DFT results

Compound; Symmetry; System; Theory; Remark; Result
amorphous Si3N4 surface with 4.3 NH2 nm⁻² and 4.3 NH nm⁻²; -; "reaction [C2H3O2]* + Mo(NtBu)2(NMe2)2 → NMe2* + [C2H3O2]Mo(NtBu)2(NMe2) (Mo(NtBu)2(NMe2)2 = bis(tert-butylimido)bis(dimethylamido)molybdenum) at a full inhibitor layer of acetic acid (bound by AcOH + NH2* → C2H3O2* + NH3; 4.3 per nm²), less one molecule per cell,, 1.16 nm² periodic slab model"; ωB97M-V//r2SCAN+rVV10; "not checked against measurements; its edge-sharing tetrahedra may be unusually reactive; one patch of a glass that a learned potential made; the slab has a lower form"; "reaction energy (from the separated reactants to the adsorbed products) -1.17 eV; reaction energy (from the separated reactants to the separated products) -0.29 eV"
H_i in a-In-Ga-Zn-O (In:Ga:Zn = 5:1:3); -; 168-atom supercell, sample 4, EF at the CBM, referenced to ½H2; HSE06 (relaxed in HSE06); "a learned potential made the glass; not checked against measurements"; "formation energy at the most stable site (charge +1) -1.30 eV; formation energy at the most stable site (charge -1, counting only the hydride at -1) 0.95 eV"
amorphous Al2O3 with 7.2 OH per 100 Å² of surface; -; "reaction [CHO2]* + Mo(CO)6 → [CHO2]Mo(CO)5* + CO at a full inhibitor layer of HCOOH (bound by HCOOH + OH* → CHO2* + H2O; 4.5 per nm²), 1.11 nm² periodic slab model"; ωB97M-V//r2SCAN+rVV10; "not checked against measurements; one patch of a glass that a learned potential made; the slab has a lower form"; "transition-state energy (relative to the separated reactants) 0.72 eV; activation barrier (from the adsorbed state) 1.37 eV; reaction energy (from the separated reactants to the adsorbed products) 0.03 eV; reaction energy (from the separated reactants to the separated products) 0.13 eV"
V_O in a-In-Ga-Zn-O (In:Ga:Zn = 2:1:1); -; average over samples; HISS; "a learned potential made the glass; not checked against measurements"; long-range migration barrier from the deepest site (charge +2) 1.45 eV
the gas-phase dissociative ionization e⁻ + InH(OH) → In(OH) + H⁺ + 2 e⁻; -; -; B2GP-PLYP-D3(BJ)//ωB97X-D3(BJ); not checked against measurements; thermochemical threshold energy at 0 K 14.31 eV
amorphous InGaZnO4; -; O atom (bonded to 3 In and 1 Ga at 2.11 to 2.19 Å), defect-free, quenched sample 6; DFT-r2SCAN; "such values missed their lab check; a learned potential made the glass"; "quadrupole coupling C_Q of ¹⁷O 1.46 MHz; field-gradient asymmetry η 0.88"
an extra Al atom in amorphous ZrO2; -; charge +3, Fermi level at mid-gap, mean over cells' lowest sites; r2SCAN+rVV10 on r2SCAN geometries; "not checked against measurements; a learned potential made the glass"; "solution energy (against bulk Al) -4.51 eV; solution energy (against a free Al atom) -8.24 eV"
amorphous In-Ga-Zn oxide (In:Ga:Zn = 1:1:4); -; "Ga atom (neighbours O at 1.83, 1.85, 1.85 and 1.87 Å; nearest metal In at 2.86 Å; 3.19 Å from the defect) at interstitial H (charge 0; as H on metal; nearest metals Zn at 1.7 Å, Zn at 1.8 Å, Ga at 3.1 Å, Ga at 3.2 Å and Zn at 3.7 Å)"; HSE06 on r2SCAN geometries; "a learned potential made the glass; the structure isn't a minimum in HSE06; this form is never the stable one in HSE06"; "net s spin on the atom (in its PAW sphere) -0.002 electrons; net p spin on the atom (in its PAW sphere) -0.003 electrons; net d spin on the atom (in its PAW sphere) 0.003 electrons"
the gas-phase dissociative ionization e⁻ + SiMe3(tBu) → SiMe3⁺ + tBu + 2 e⁻; -; -; B2GP-PLYP-D3(BJ)//ωB97X-D3(BJ); not checked against measurements; thermochemical threshold energy at 0 K 9.63 eV
zinc-blende GaAs; F-43m; Ru on Ga's site; DFT-HSE06; -; zero phonon line (electron capture at charge +1) 0.77 eV
reaction Ni(tmeda)Cl2* → Ni(tmeda)Cl* + Cl* on Al/Ni-terminated NiAl(110); -; tmeda: tetramethylethylenediamine; harmonic transition-state theory on r2SCAN+rVV10//rev-vdW-DF2; "the same calculation in rev-vdW-DF2 missed its lab check on barriers; may be bound too weakly, as this method favours another spin; further bonds break past the saddle"; "log10 of the forward rate constant in s⁻¹ (200 °C) 10.1; log10 of the forward rate constant in s⁻¹ (300 °C) 10.6; log10 of the forward rate constant in s⁻¹ (400 °C) 10.9; log10 of the backward rate constant in s⁻¹ (300 °C, per site at unit coverages) 5.0; log10 of the reaction probability per collision from the gas (300 °C) 0.0"
low quartz (silica); -; Mg(Si)-N(O) associate, charge +2, spin 1/2, about C1 symmetry, nucleus: Mg with 4 O at 1.82 to 2.14 Å, part of the defect, 2.88 Å from the atom with the most spin; DD-PBE0 on HSE06 geometries; -; net spin on the atom (in its Voronoi cell) 0.004 electrons